Calculated properties

compound, system, functional, remark, ligand O–Co Wiberg bond order, lowest Co–OH2 Wiberg bond index, maximum cobalt–water bond order (Wiberg)
Co(HO₂)(H₂O)₅²⁺ (aq), "octahedral, quintet, ligand bound by 1 O, protonated at O; ligand, in any protonation state: peroxide", ωB97M-V/SMD//B3LYP-D4 with no outer waters, "a ligand is largely a radical, so the oxidation state is only formal", 0.17, 0.14, 0.18
[Co(NO₃)(H₂O)₅]⁺ in aqueous solution, "octahedral, quartet, ligand bound by 1 O; ligand, in any protonation state: nitrate", ωB97M-V/SMD//B3LYP-D4 with no outer waters, -, 0.16, 0.16, 0.17
[Co(SO₃)(H₂O)₅](aq), "octahedral, quartet, ligand bound by 1 O; ligand, in any protonation state: sulfite", ωB97M-V/SMD//B3LYP-D4 with no outer waters, -, 0.23, 0.14, 0.17